Calculated properties

PBEsol run on Pd-Ni compound PdNi (space group #166), (10-10) facet, 4.6 Å thin film finished: average nearest-neighbour interatomic distance = 2.428 Å, extent of the slab's atomic coordinates along the surface normal = 3.476 Å, shortest interatomic distance = 2.362 Å